1. ordered Bi2Te1.5Se1.5 (#160): r²SCAN+rVV10 rms atomic displacement of bismuth per Cartesian direction at 0 K 0.038 Å, rms atomic displacement of tellurium per Cartesian direction at 0 K 0.041 Å, rms atomic displacement of selenium per Cartesian direction at 0 K 0.045 Å
2. YWN3 (#40): DFT (r2SCAN) rms atomic displacement of yttrium per Cartesian direction at 0 K 0.039 Å, rms atomic displacement of tungsten per Cartesian direction at 0 K 0.026 Å, rms atomic displacement of nitrogen per Cartesian direction at 0 K 0.056 Å
3. KFeBr3 (#62): r²SCAN+U+rVV10 rms atomic displacement of potassium per Cartesian direction at 0 K 0.067 Å, rms atomic displacement of iron per Cartesian direction at 0 K 0.052 Å, rms atomic displacement of bromine per Cartesian direction at 0 K 0.049 Å
4. Fe2Sn(PO4)3 (#167): r²SCAN+U (remark: Force constants that were fitted to randomly displaced supercells do give a clearly imaginary mode, which these waves may have missed) rms atomic displacement of iron per Cartesian direction at 0 K 0.040 Å, rms atomic displacement of tin per Cartesian direction at 0 K 0.038 Å, rms atomic displacement of phosphorus per Cartesian direction at 0 K 0.040 Å, rms atomic displacement of oxygen per Cartesian direction at 0 K 0.062 Å
5. FeNi5 (#65): DFT (r2SCAN) rms atomic displacement of iron per Cartesian direction at 0 K 0.039 Å, rms atomic displacement of nickel per Cartesian direction at 0 K 0.039 Å
6. delafossite CoPdO2: r²SCAN+U rms atomic displacement of cobalt per Cartesian direction at 0 K 0.031 Å, rms atomic displacement of palladium per Cartesian direction at 0 K 0.032 Å, rms atomic displacement of oxygen per Cartesian direction at 0 K 0.045 Å
7. MgRuSbO6 (#102): DFT (r2SCAN) rms atomic displacement of magnesium per Cartesian direction at 0 K 0.049 Å, rms atomic displacement of ruthenium per Cartesian direction at 0 K 0.029 Å, rms atomic displacement of antimony per Cartesian direction at 0 K 0.029 Å, rms atomic displacement of oxygen per Cartesian direction at 0 K 0.053 Å
8. BaMg5Si3 (#63): DFT (r2SCAN) rms atomic displacement of barium per Cartesian direction at 0 K 0.045 Å, rms atomic displacement of magnesium per Cartesian direction at 0 K 0.062 Å, rms atomic displacement of silicon per Cartesian direction at 0 K 0.056 Å
9. Cd2OSe (#36): DFT (r2SCAN) rms atomic displacement of cadmium per Cartesian direction at 0 K 0.046 Å, rms atomic displacement of oxygen per Cartesian direction at 0 K 0.061 Å, rms atomic displacement of selenium per Cartesian direction at 0 K 0.048 Å
10. BaBi2O6 (#162): DFT (r2SCAN) rms atomic displacement of barium per Cartesian direction at 0 K 0.040 Å, rms atomic displacement of bismuth per Cartesian direction at 0 K 0.030 Å, rms atomic displacement of oxygen per Cartesian direction at 0 K 0.061 Å
11. Al4SiO8 (C2/m): DFT (r2SCAN) rms atomic displacement of aluminum per Cartesian direction at 0 K 0.041 Å, rms atomic displacement of silicon per Cartesian direction at 0 K 0.040 Å, rms atomic displacement of oxygen per Cartesian direction at 0 K 0.049 Å
12. Ba2TaVO6 (I4/mmm): r²SCAN+U rms atomic displacement of barium per Cartesian direction at 0 K 0.034 Å, rms atomic displacement of tantalum per Cartesian direction at 0 K 0.026 Å, rms atomic displacement of vanadium per Cartesian direction at 0 K 0.036 Å, rms atomic displacement of oxygen per Cartesian direction at 0 K 0.056 Å
13. Zn2FeRh3O8 (R-3m): r²SCAN+U rms atomic displacement of zinc per Cartesian direction at 0 K 0.041 Å, rms atomic displacement of iron per Cartesian direction at 0 K 0.041 Å, rms atomic displacement of rhodium per Cartesian direction at 0 K 0.029 Å, rms atomic displacement of oxygen per Cartesian direction at 0 K 0.050 Å
14. LaAgSe2 (#14): r²SCAN+rVV10 rms atomic displacement of silver per Cartesian direction at 0 K 0.048 Å, rms atomic displacement of lanthanum per Cartesian direction at 0 K 0.038 Å, rms atomic displacement of selenium per Cartesian direction at 0 K 0.043 Å
15. AgCuCdSiTe4 (#82): r²SCAN+rVV10 rms atomic displacement of silver per Cartesian direction at 0 K 0.052 Å, rms atomic displacement of copper per Cartesian direction at 0 K 0.054 Å, rms atomic displacement of cadmium per Cartesian direction at 0 K 0.049 Å, rms atomic displacement of silicon per Cartesian direction at 0 K 0.051 Å, rms atomic displacement of tellurium per Cartesian direction at 0 K 0.041 Å
16. Ti4TaN4 (#87): DFT (r2SCAN) rms atomic displacement of titanium per Cartesian direction at 0 K 0.038 Å, rms atomic displacement of tantalum per Cartesian direction at 0 K 0.027 Å, rms atomic displacement of nitrogen per Cartesian direction at 0 K 0.049 Å
17. BaMgO2 (#152): DFT (r2SCAN) rms atomic displacement of barium per Cartesian direction at 0 K 0.038 Å, rms atomic displacement of magnesium per Cartesian direction at 0 K 0.049 Å, rms atomic displacement of oxygen per Cartesian direction at 0 K 0.063 Å
18. 2H-CuInO2: DFT (r2SCAN) rms atomic displacement of copper per Cartesian direction at 0 K 0.050 Å, rms atomic displacement of indium per Cartesian direction at 0 K 0.034 Å, rms atomic displacement of oxygen per Cartesian direction at 0 K 0.053 Å
19. monazite-type LaAsO4 (P21/c): DFT (r2SCAN) rms atomic displacement of lanthanum per Cartesian direction at 0 K 0.034 Å, rms atomic displacement of arsenic per Cartesian direction at 0 K 0.035 Å, rms atomic displacement of oxygen per Cartesian direction at 0 K 0.061 Å
20. RbSeH (#11): r²SCAN+rVV10 rms atomic displacement of rubidium per Cartesian direction at 0 K 0.059 Å, rms atomic displacement of hydrogen per Cartesian direction at 0 K 0.200 Å, rms atomic displacement of selenium per Cartesian direction at 0 K 0.060 Å
21. Sr3Al2P4 (#58): r²SCAN+rVV10 rms atomic displacement of strontium per Cartesian direction at 0 K 0.044 Å, rms atomic displacement of aluminum per Cartesian direction at 0 K 0.052 Å, rms atomic displacement of phosphorus per Cartesian direction at 0 K 0.051 Å
22. AlSiO3(OH) (#14): DFT (r2SCAN) rms atomic displacement of aluminum per Cartesian direction at 0 K 0.041 Å, rms atomic displacement of hydrogen per Cartesian direction at 0 K 0.115 Å, rms atomic displacement of silicon per Cartesian direction at 0 K 0.039 Å, rms atomic displacement of oxygen per Cartesian direction at 0 K 0.048 Å
23. SrNp2F12 (I4/mcm): DFT (r2SCAN) rms atomic displacement of strontium per Cartesian direction at 0 K 0.041 Å, rms atomic displacement of neptunium per Cartesian direction at 0 K 0.032 Å, rms atomic displacement of fluorine per Cartesian direction at 0 K 0.071 Å
24. FeVSbO6 (#102): r²SCAN+U rms atomic displacement of iron per Cartesian direction at 0 K 0.038 Å, rms atomic displacement of vanadium per Cartesian direction at 0 K 0.037 Å, rms atomic displacement of antimony per Cartesian direction at 0 K 0.028 Å, rms atomic displacement of oxygen per Cartesian direction at 0 K 0.052 Å
25. AlGeSe3 (#162): r²SCAN+rVV10 rms atomic displacement of aluminum per Cartesian direction at 0 K 0.056 Å, rms atomic displacement of germanium per Cartesian direction at 0 K 0.041 Å, rms atomic displacement of selenium per Cartesian direction at 0 K 0.043 Å
26. ErRu2Ge2 (I4/mmm): DFT (r2SCAN) rms atomic displacement of erbium per Cartesian direction at 0 K 0.038 Å, rms atomic displacement of ruthenium per Cartesian direction at 0 K 0.034 Å, rms atomic displacement of germanium per Cartesian direction at 0 K 0.037 Å
27. Nb3Si2 (#127): DFT (r2SCAN) rms atomic displacement of niobium per Cartesian direction at 0 K 0.033 Å, rms atomic displacement of silicon per Cartesian direction at 0 K 0.043 Å
28. AgCr4SnSe8 (F-43m): DFT (r2SCAN) rms atomic displacement of silver per Cartesian direction at 0 K 0.046 Å, rms atomic displacement of chromium per Cartesian direction at 0 K 0.044 Å, rms atomic displacement of tin per Cartesian direction at 0 K 0.039 Å, rms atomic displacement of selenium per Cartesian direction at 0 K 0.042 Å
29. Ta4Ir5Sb5 (#82): DFT (r2SCAN) rms atomic displacement of tantalum per Cartesian direction at 0 K 0.027 Å, rms atomic displacement of iridium per Cartesian direction at 0 K 0.027 Å, rms atomic displacement of antimony per Cartesian direction at 0 K 0.032 Å
30. Cs2Cu2TiSe4 (#132): r²SCAN+rVV10 rms atomic displacement of cesium per Cartesian direction at 0 K 0.046 Å, rms atomic displacement of copper per Cartesian direction at 0 K 0.052 Å, rms atomic displacement of titanium per Cartesian direction at 0 K 0.042 Å, rms atomic displacement of selenium per Cartesian direction at 0 K 0.044 Å
31. NaBiF6 (#148): DFT (r2SCAN) rms atomic displacement of sodium per Cartesian direction at 0 K 0.070 Å, rms atomic displacement of bismuth per Cartesian direction at 0 K 0.040 Å, rms atomic displacement of fluorine per Cartesian direction at 0 K 0.077 Å
32. ZnCoTeO6 (P-31c): r²SCAN+U rms atomic displacement of zinc per Cartesian direction at 0 K 0.044 Å, rms atomic displacement of cobalt per Cartesian direction at 0 K 0.034 Å, rms atomic displacement of tellurium per Cartesian direction at 0 K 0.029 Å, rms atomic displacement of oxygen per Cartesian direction at 0 K 0.052 Å